Simulation summary

crystal; space group; functional; remark; result
film of In(110) on Sr2ZnN2(001); -; r²SCAN+rVV10; -; "shortest distance across 2.33 Å; interface dipole 3.02 eV"
film of Ru4Si3(001) on cubic ZnS(100); -; r²SCAN+rVV10; -; "shortest distance across 2.12 Å; interface dipole -2.08 eV"
film of ZnSe(110) on SrCO3(001); -; r²SCAN+rVV10; -; "work of separation 0.485 J/m²; shortest distance across 1.99 Å; interface dipole 1.83 eV"
R-3m Sb(0001) on P42/mnm ZnF2(100); -; r²SCAN+rVV10 with HSE06 band edges; this method failed a lab check: a barrier's change between two metals on one substrate; "electron barrier 0.856 eV; hole barrier 5.30 eV"
NdOBr(001) with a MgO(100) overlayer; -; r²SCAN+rVV10 with HSE06 band edges; 4f levels left out; "valence offset (film less substrate) 1.73 eV; conduction offset (film less substrate) 2.93 eV"
CuBS2(101) with a CaI2(0001) overlayer; -; r²SCAN+rVV10 with HSE06 band edges; -; "valence offset (film less substrate) -1.74 eV; conduction offset (film less substrate) -0.200 eV"
P42/mnm IrO2(100) on Fd-3m LaRu2(110); -; r²SCAN+rVV10; -; "work of separation 4.11 J/m²; shortest distance across 1.95 Å; contact potential 3.38 eV"
Zn0.25Cd0.75Se/ZnSe0.375Te0.625 on Zn0.25Cd0.75Se(001); -; HSE06 + SOC; -; "electron barrier from the first layer into the second 0.879 eV; hole barrier from the first layer into the second -0.632 eV; calculated first layer's gap 1.54 eV; calculated second layer's gap 1.78 eV"
BeZn2P2; P1; r2SCAN; -; volume 17 Å³ per atom
P63mc BeO(11-20) on R3m GeTe(11-20); -; r²SCAN+rVV10; -; "work of separation 0.258 J/m²; shortest distance across 3.21 Å; interface dipole 0.00779 eV"
PtRu gate on a-SiO2; -; r2SCAN; a learned potential made the glass; "effective work function 4.92 eV; work function of the parted electrode 5.16 eV; unrelaxed work of separation 0.441 J/m²"
film of Si(111) on Ca2SnO4(010); -; r²SCAN+rVV10; -; "work of separation 2.51 J/m²; shortest distance across 1.64 Å; interface dipole 0.117 eV"
film of BaF2(111) on InGaZnO4(11-20); -; r²SCAN+rVV10; -; "work of separation 0.939 J/m²; shortest distance across 1.99 Å; interface dipole -1.09 eV"
F-43m GaSb(110) on P63/mmc K3Bi(0001), fit 2; -; r²SCAN+rVV10; -; "work of separation 0.307 J/m²; shortest distance across 3.37 Å; interface dipole 1.68 eV"
In0.25Ga0.75As0.3125P0.6875/Al0.6875In0.3125P heterojunction on GaAs(001); -; HSE06 + SOC; -; "electron barrier from the first layer into the second -0.138 eV; hole barrier from the first layer into the second 0.517 eV; calculated first layer's gap 1.71 eV; calculated second layer's gap 2.09 eV"
Y2Ti2O7(110) with a ZnAl2S4(110) overlayer; -; r²SCAN+rVV10 with HSE06 band edges; -; "valence offset (film less substrate) 0.720 eV; conduction offset (film less substrate) -0.369 eV"